1. Mg2Sc2MoWO8 in #12: r2SCAN+D3(BJ) (remark: not the ground state; doubtful: a reported test of magnetic order or of stability may not show what is said of it) net spin moment 0.0 μ_B/atom
2. Rb3K3OSe2 in #42: DFT-PBEsol (remark: without LO-TO splitting) highest optical phonon frequency at Γ 344 cm⁻¹
3. Cd2BeSSe2 in #156: DFT-PBEsol lowest optical phonon frequency at Γ (imaginary shown as negative) 31.03 cm⁻¹
4. Ba2MgCrO6 in #225: PET-MAD-S 1.6 (machine-learned potential) B0 137 GPa